monoclinic Ba6AgO2 (space group C2/c, no. 15), (22-1)-oriented surface / DFT (r2SCAN) / electron work function 2.32 eV
Y6RuSe5 (space group C2/m), (11-1) surface / DFT (r2SCAN) / electron work function 2.81 eV
La2FeRhSi2 (space group P-4m2), (001) surface / DFT (r2SCAN) / electron work function 2.10 eV
Th2Hg (space group I4/mcm), (332) surface / r²SCAN+rVV10 / electron work function 3.61 eV
cubic LiB6 (space group Pm-3m, no. 221), (100)-oriented surface / DFT (r2SCAN) / electron work function 3.86 eV
orthorhombic Y2Ga (space group Pnma, no. 62), (201)-oriented surface / r²SCAN+rVV10 / electron work function 3.09 eV
tetragonal La4ThBi5 (space group I4/m, no. 87), (310)-oriented surface / r²SCAN+rVV10 / electron work function 3.45 eV
orthorhombic Ti3ZnO (space group Cmcm, no. 63), (011)-oriented surface / DFT (r2SCAN) / electron work function 3.76 eV
orthorhombic HfCrB4 (space group Cmmm, no. 65), (131)-oriented surface / DFT (PBEsol) / electron work function 4.58 eV
rhombohedral Hf2CBi (space group R-3m, no. 166), (0001)-oriented surface / DFT (r2SCAN) / electron work function 4.83 eV
Ti3W (space group P21/m), (10-2) surface / DFT (r2SCAN) / electron work function 3.32 eV
hexagonal Ba2RhCu (space group P63/mmc, no. 194), (0001)-oriented surface / r²SCAN+rVV10 / electron work function 2.61 eV